AlInN₂ (I4̄2d), (110) slab, d_slab = 5.0 Å by LDA (remark: doubtful: it includes the strain energy of another functional's geometry) -> E_surf 2.12 J m-2
CsCl-type CsBr (Pm3̄m), (110) slab, d_slab = 18.0 Å by HSE06@PBE -> calculated Eg (direct) 5.084 eV; vs observed: bulk CsBr (Pm-3m): band gap 7.3 eV
NiCoGeSi (Pmm2), (110) slab, d_slab = 9.0 Å by GGA-PBE -> E_surf 0.99 J m-2
ScIn₂SbSe₃Te₃ (Imm2) by GGA-PBE -> DOS within ~0.4 eV of EF 0.426 states/eV per atom
NbTa₃ (Fm3̄m), W_Ta center (next to 4 Nb and 4 Ta), 1 out of 24 by PET-OMat-S (machine-learned potential) -> substitution energy E_sub -0.11 eV
AlSc₃Y₂N₆ (Cm), V_N⁰ center (next to 1 Sc and 4 Y), 36-atom cell, chemical potentials of the pure elements by GGA-PBEsol -> defect formation enthalpy ΔHf 3.13 eV
Ge2Y2Te5 (P-3m1), neutral Te vacancy (next to 3 Y), 36-atom cell by rev-vdW-DF2 (remark: doubtful) -> calculated widest DOS gap near the Fermi level EF 0.840 eV
Cr₂NiTe₄ (C2/m), (001) slab, d_slab = 17.9 Å by r²SCAN -> net magnetization 1.04 μB/atom